When an O atom (bonded to 2 Ga and 1 Zn at 1.89 to 2.03 Å) in amorphous phase of InGaZnO₄ (270 K/ps quench) (defect-free, melt-quenched sample 7) is calculated with r2SCAN (remark: such values missed their lab check; a learned potential made the glass; the sign means little, as η is near 1), the quadrupole coupling C_Q of ¹⁷O is 5.01 MHz and the field-gradient asymmetry η is 0.95.

We ran r2SCAN on 1/3[1̄21̄0](101̄0) slip in Zr in P6₃/mmc, no. 194 (3% compressive strain normal to the plane, including the work done against the constant normal stress) and found that its slip vector length is 3.245 Å.

When Ba-substituted polar orthorhombic HfO₂ with Ba on 9.38% of cation sites and 4.69% of the O sites vacant to compensate it (stress-free boundary conditions, one quasirandom Hf₂₉Ba₃O₆₁ simulation cell, whole-cell polarization switching that swaps polar and spacer layers) is calculated with r2SCAN (remark: not checked against measurements; a more distorted form of the stress-free polar phase is lower; includes an atom's hop to another site; another path to the same state is lower), the switching barrier is 45.9 meV per formula unit.

When the gas-phase dissociative ionization e⁻ + AgCl(C2H4) → Ag(C2H4) + Cl⁺ + 2 e⁻ is calculated with PBE0-D3(BJ)//ωB97X-D3(BJ) (remark: not checked against measurements), the thermochemical threshold energy at 0 K is 17.15 eV.

We ran ωB97M-V//ωB97X-D3(BJ) on gaseous Ga(allyl)3 (name: tris(allyl)gallium) and found that its C 2p share of the orbital emptied by vertical ionization is 86 %, its Ga 4p share of the orbital emptied by vertical ionization is 7 % and its root-mean-square radius of the orbital emptied by vertical ionization is 2.7 Å.

When the gas-phase reaction HfCl3(OMe) → HfHCl3 + HCHO is calculated with transition-state theory on ωB97M(2)//PBE0-D3(BJ) (remark: not checked against measurements; the saddle lies below the separated products), the log10 of the high-pressure rate constant in s⁻¹ (200 °C) is -14.5, the log10 of the high-pressure rate constant in s⁻¹ (300 °C) is -9.5 and the log10 of the high-pressure rate constant in s⁻¹ (400 °C) is -6.0.

We ran scalar-relativistic MP2 on a free pair of neutral technetium and lanthanum atoms (lowest-lying state found, central collision (b = 0), energy in the centre-of-mass frame) (remark: not checked against measurements) and found that its distance of closest approach (at 100 eV) is 1.190 Å, its distance of closest approach (at 300 eV) is 0.966 Å and its distance of closest approach (at 3000 eV) is 0.516 Å.

When a Co_Ga center in wurtzite GaN in P6₃mc, no. 186 (charge -1, spin 3/2, about C3v symmetry, nucleus: Ga with 4 N at 1.94 to 1.95 Å, 5.17 Å from the atom with the most spin) is calculated with DD-PBE0 on HSE06 geometries, the quadrupole coupling eQVzz/h of ⁶⁹Ga is -1.81 MHz and the net spin on the atom (in its Voronoi cell) is 0.001 electrons.

We ran PBE0-D3(BJ)//ωB97X-D3(BJ) on the gas-phase abstraction Ru(EtCp)2 + H → Ru(cyclo[C(CH2CH2)CHCHCHCH])(EtCp) + H2 (remark: the same calculation in ωB97M-V missed its lab check on transition metals' reaction enthalpies) and found that its reaction enthalpy at 298 K is -8.0 kJ/mol.

When an anatase TiO₂ supercell of 16 formula units with 2 Ti replaced by Y and 1 O vacancy (lowest arrangement found, stress-free, space group Pm, the ideal anatase cell's axes a ≤ b, single domain at 0 K and fixed strain) is calculated with LDA (remark: the same calculation in r2SCAN+rVV10 missed its lab check; the anatase cell is probably only metastable; a very soft mode makes the permittivity uncertain along one axis; functionals disagree on whether it's polar; the cell is polar, so this may be a frozen ferroelectric's response), the mean static permittivity is 66.0, the static permittivity along a is 131, the static permittivity along b is 43.5 and the static permittivity along c is 23.3.

When the reaction O-GaEt2* + NH3 → O-GaEt(NH2)* + C2H6 (co-reactant's ligand exchange; following O-H* + GaEt3 → O-GaEt2* + C2H6; the grafted Ga is bonded to one O and one OH of the surface) on α-cristobalite SiO₂(101) terminated by 4.9 non-geminal single silanol groups per nm² (A = 1.63 nm² per surface cell) is calculated with r2SCAN+rVV10, the Bader charge of the reacting O atom at the transition state is -1.53 e, the Bader charge of the reacting Ga atom at the transition state is 1.61 e, the Bader charge of the reacting C atom at the transition state is -0.41 e and the Bader charge of the reacting N atom at the transition state is -1.20 e.

When Cu_4/1T-PtSe₂ (monolayer) (not reacted with the substrate) is calculated with PBEsol (remark: the same calculation in r2SCAN+rVV10 missed its lab check), the energy of the heaped or upright form less the flat-lying form is 0.09 eV.